Relaxed structures from a DFT study of NH2 adsorbed on bare Ag(111)

They can include metastable forms and reference structures, such as a clean host or a free molecule. Learned potentials proposed many of the starting structures, and made any amorphous part.

A slab (Ag64H2N), relaxed in r2SCAN+rVV10 with the first 32 atoms held:
67
Lattice="11.5303 0 0 -5.7651 9.9855 0 0 0 24" pbc="T T F"
Ag 0 1.664 5
Ag 2.883 1.664 5
Ag 5.765 1.664 5
Ag 8.648 1.664 5
Ag -1.441 4.161 5
Ag 1.441 4.161 5
Ag 4.324 4.161 5
Ag 7.206 4.161 5
Ag -2.883 6.657 5
Ag 0 6.657 5
Ag 2.883 6.657 5
Ag 5.765 6.657 5
Ag -4.324 9.153 5
Ag -1.441 9.153 5
Ag 1.441 9.153 5
Ag 4.324 9.153 5
Ag 1.441 0.832 7.354
Ag 4.324 0.832 7.354
Ag 7.206 0.832 7.354
Ag 10.089 0.832 7.354
Ag 0 3.329 7.354
Ag 2.883 3.329 7.354
Ag 5.765 3.329 7.354
Ag 8.648 3.329 7.354
Ag -1.441 5.825 7.354
Ag 1.441 5.825 7.354
Ag 4.324 5.825 7.354
Ag 7.206 5.825 7.354
Ag -2.883 8.321 7.354
Ag 0 8.321 7.354
Ag 2.883 8.321 7.354
Ag 5.765 8.321 7.354
Ag 5.746 0.004 9.72
Ag 8.603 0.001 9.726
Ag 11.513 0.016 9.675
Ag 1.423 2.504 9.68
Ag 4.303 2.507 9.679
Ag 7.195 2.506 9.682
Ag 10.074 2.506 9.68
Ag -0.018 5.003 9.671
Ag 2.864 5.006 9.682
Ag 5.748 5.008 9.689
Ag 8.631 5.001 9.685
Ag -1.458 7.515 9.704
Ag 1.422 7.518 9.704
Ag 4.309 7.504 9.685
Ag 7.19 7.502 9.686
Ag -2.872 9.982 9.725
Ag -0.019 1.683 12.028
Ag 2.852 1.704 12.021
Ag 5.747 1.746 11.979
Ag 8.643 1.709 12.022
Ag -1.461 4.17 12.03
Ag 1.425 4.172 12.029
Ag 4.297 4.189 12.036
Ag 7.188 4.191 12.036
Ag -0.023 6.612 11.977
Ag -2.917 6.658 12.016
Ag 2.874 6.664 12.014
Ag 5.745 6.673 12.035
Ag -4.363 9.171 12.023
Ag 4.323 9.17 12.023
Ag -1.522 9.168 12.125
Ag 1.48 9.196 12.117
N -0.015 9.141 13.751
H 0.009 8.321 14.348
H -0.029 9.945 14.37

A slab (Ag64H2N), relaxed in rev-vdW-DF2 with the first 32 atoms held:
67
Lattice="11.6167 0 0 -5.8084 10.0604 0 0 0 24.18" pbc="T T F"
Ag 0 1.676 5.037
Ag 2.905 1.676 5.037
Ag 5.808 1.676 5.037
Ag 8.713 1.676 5.037
Ag -1.452 4.192 5.037
Ag 1.452 4.192 5.037
Ag 4.356 4.192 5.037
Ag 7.26 4.192 5.037
Ag -2.905 6.707 5.037
Ag 0 6.707 5.037
Ag 2.905 6.707 5.037
Ag 5.808 6.707 5.037
Ag -4.356 9.222 5.037
Ag -1.452 9.222 5.037
Ag 1.452 9.222 5.037
Ag 4.356 9.222 5.037
Ag 1.452 0.838 7.409
Ag 4.356 0.838 7.409
Ag 7.26 0.838 7.409
Ag 10.165 0.838 7.409
Ag 0 3.354 7.409
Ag 2.905 3.354 7.409
Ag 5.808 3.354 7.409
Ag 8.713 3.354 7.409
Ag -1.452 5.869 7.409
Ag 1.452 5.869 7.409
Ag 4.356 5.869 7.409
Ag 7.26 5.869 7.409
Ag -2.905 8.383 7.409
Ag 0 8.383 7.409
Ag 2.905 8.383 7.409
Ag 5.808 8.383 7.409
Ag 2.877 0.016 9.738
Ag 2.883 5.03 9.746
Ag 4.346 7.564 9.747
Ag 5.808 0 9.776
Ag 11.593 0.017 9.753
Ag 1.426 2.527 9.752
Ag 4.338 2.522 9.755
Ag 7.246 2.526 9.763
Ag 10.148 2.525 9.752
Ag 5.793 5.039 9.762
Ag 8.696 5.038 9.763
Ag -0.02 5.069 9.804
Ag -1.452 7.546 9.776
Ag 1.429 7.559 9.793
Ag 7.245 7.558 9.755
Ag 2.861 10.058 9.803
Ag -0.018 1.687 12.125
Ag 2.879 1.694 12.119
Ag 5.789 1.698 12.109
Ag 8.705 1.702 12.12
Ag -1.477 4.186 12.12
Ag 1.452 4.179 12.115
Ag 4.353 4.186 12.126
Ag 7.244 4.201 12.132
Ag -2.932 6.713 12.11
Ag 2.959 6.675 12.051
Ag 5.812 6.713 12.126
Ag -4.384 9.235 12.119
Ag 4.367 9.228 12.115
Ag -1.533 9.269 12.052
Ag -0.031 6.656 12.219
Ag 1.481 9.274 12.219
N 0.69 7.986 13.839
H -0.029 8.401 14.436
H 1.392 7.581 14.464

A slab (Ag64H2N), relaxed in vdW-DF2 with the first 32 atoms held:
67
Lattice="12.2405 0 0 -6.1203 10.6006 0 0 0 25.4784" pbc="T T F"
Ag 0 1.767 5.308
Ag 3.061 1.767 5.308
Ag 6.12 1.767 5.308
Ag 9.181 1.767 5.308
Ag -1.53 4.417 5.308
Ag 1.53 4.417 5.308
Ag 4.59 4.417 5.308
Ag 7.65 4.417 5.308
Ag -3.061 7.067 5.308
Ag 0 7.067 5.308
Ag 3.061 7.067 5.308
Ag 6.12 7.067 5.308
Ag -4.59 9.717 5.308
Ag -1.53 9.717 5.308
Ag 1.53 9.717 5.308
Ag 4.59 9.717 5.308
Ag 1.53 0.883 7.807
Ag 4.59 0.883 7.807
Ag 7.65 0.883 7.807
Ag 10.71 0.883 7.807
Ag 0 3.534 7.807
Ag 3.061 3.534 7.807
Ag 6.12 3.534 7.807
Ag 9.181 3.534 7.807
Ag -1.53 6.184 7.807
Ag 1.53 6.184 7.807
Ag 4.59 6.184 7.807
Ag 7.65 6.184 7.807
Ag -3.061 8.834 7.807
Ag 0 8.834 7.807
Ag 3.061 8.834 7.807
Ag 6.12 8.834 7.807
Ag 3.035 0.015 10.241
Ag 12.228 0.013 10.273
Ag 4.585 2.648 10.277
Ag -1.532 2.651 10.271
Ag 1.513 2.655 10.273
Ag 7.649 2.654 10.286
Ag 3.05 5.284 10.26
Ag 6.12 5.301 10.286
Ag 9.176 5.299 10.286
Ag -1.503 7.944 10.321
Ag -4.591 7.956 10.277
Ag 4.6 7.967 10.26
Ag 0.02 10.581 10.321
Ag -0.004 5.344 10.356
Ag 1.524 7.954 10.357
Ag 3.021 10.582 10.356
Ag 3.207 6.982 12.685
Ag -1.662 9.794 12.685
Ag 0.005 1.764 12.797
Ag 3.043 1.788 12.801
Ag 6.115 1.782 12.774
Ag 9.204 1.797 12.784
Ag -1.544 4.381 12.784
Ag 1.568 4.38 12.788
Ag 4.624 4.381 12.81
Ag 7.655 4.415 12.802
Ag -3.076 7.064 12.775
Ag 6.169 7.056 12.81
Ag -4.617 9.721 12.801
Ag 4.641 9.703 12.788
Ag -0.042 6.918 12.939
Ag 1.638 9.829 12.939
N 0.741 8.407 14.478
H 1.429 8.01 15.117
H 0.02 8.823 15.068

A slab (Ag64H2N), relaxed in RPBE with the first 32 atoms held:
67
Lattice="11.9096 0 0 -5.9548 10.314 0 0 0 24.7896" pbc="T T F"
Ag 0 1.719 5.165
Ag 2.978 1.719 5.165
Ag 5.955 1.719 5.165
Ag 8.932 1.719 5.165
Ag -1.488 4.298 5.165
Ag 1.488 4.298 5.165
Ag 4.466 4.298 5.165
Ag 7.443 4.298 5.165
Ag -2.978 6.876 5.165
Ag 0 6.876 5.165
Ag 2.978 6.876 5.165
Ag 5.955 6.876 5.165
Ag -4.466 9.454 5.165
Ag -1.488 9.454 5.165
Ag 1.488 9.454 5.165
Ag 4.466 9.454 5.165
Ag 1.488 0.859 7.596
Ag 4.466 0.859 7.596
Ag 7.443 0.859 7.596
Ag 10.421 0.859 7.596
Ag 0 3.439 7.596
Ag 2.978 3.439 7.596
Ag 5.955 3.439 7.596
Ag 8.932 3.439 7.596
Ag -1.488 6.017 7.596
Ag 1.488 6.017 7.596
Ag 4.466 6.017 7.596
Ag 7.443 6.017 7.596
Ag -2.978 8.595 7.596
Ag 0 8.595 7.596
Ag 2.978 8.595 7.596
Ag 5.955 8.595 7.596
Ag 2.947 0.017 9.972
Ag 11.884 0.018 9.99
Ag 1.46 2.591 9.99
Ag 4.447 2.584 9.992
Ag 7.429 2.59 10.002
Ag 10.404 2.588 9.992
Ag 2.956 5.154 9.983
Ag 5.94 5.166 10
Ag 8.915 5.164 10.002
Ag -1.484 7.735 10.024
Ag 1.466 7.749 10.043
Ag 7.429 7.749 9.993
Ag 4.458 7.756 9.983
Ag 0.003 10.31 10.024
Ag -0.019 5.207 10.059
Ag 2.925 10.306 10.058
Ag 3.057 6.83 12.335
Ag -1.592 9.514 12.338
Ag -0.019 1.73 12.42
Ag 2.948 1.741 12.414
Ag 5.936 1.743 12.402
Ag 8.925 1.744 12.415
Ag -1.514 4.291 12.415
Ag 1.491 4.282 12.409
Ag 4.469 4.286 12.421
Ag 7.43 4.306 12.428
Ag -3.008 6.88 12.402
Ag 5.966 6.88 12.421
Ag -4.5 9.469 12.414
Ag 4.481 9.46 12.409
Ag -0.031 6.819 12.553
Ag 1.522 9.511 12.553
N 0.716 8.182 14.183
H 1.415 7.779 14.81
H 0.001 8.595 14.785
